DFT results

orthorhombic Ti6AuGa5 [Immm, no. 71]
functional: PET-MAD-S 1.6 (machine-learned potential)
volume: 15.6 Å³/atom